Computed values

gallium antimonide (GaSb) (space group #119), (100) face, t_film = 8.2 Å by DFT (r2SCAN) (remark: doubtful) → electron work function 4.55 eV [experiment: GaSb (F-43m): work function = 4 eV (single crystal, (100) face, p-type)]
Mo, (111) film, about 10 Å thick, with Nb for the outermost Mo by DFT-PBE → electron work function 3.56 eV
TaWMo intermetallic (space group #107), (110) face, t_film = 4.5 Å by DFT-PBE → electron work function 4.16 eV
Pt, (111) film, about 9 Å thick by WC → electron work function 5.83 eV
PdAuIn4Sb4 (space group C222), (010) surface, 11.8 Å film by DFT (LDA) → electron work function 4.32 eV
ordered Mg0.5Zn0.5O (010) surface (space group #65), t_film = 3.9 Å by DFT-PBE → electron work function 4.81 eV
tantalum carbide (TaC), (110) film, thickness ≈ 8 Å by DFT-PBE → electron work function 4.00 eV
TaNbP2 (space group Imm2), (100) surface, 5.0 Å film by DFT (LDA) → electron work function 4.77 eV